{"compound": "SrPbCuO3", "space_group": "C2/c", "method": "hybrid DFT (HSE06)", "remark": "doubtful: it includes the strain energy of another functional's geometry", "mixing energy relative to Sr2CuO3 and Pb2CuO3 in the Immm structure [meV per atom]": -15.18}